Calculated properties

compound & system & theory & remark & E_removal (easiest site found, any ligands from the surface) [eV] \\
\hline
Si(111) with a full OH monolayer on the surface Si atoms, after 7.8 nm⁻² of the OH have been replaced by F & removal of one surface atom as SiF2(g), surface area of 1.15 nm² per cell & HSE06//r2SCAN+rVV10 & not checked against measurements; an upper bound & 5.09 \\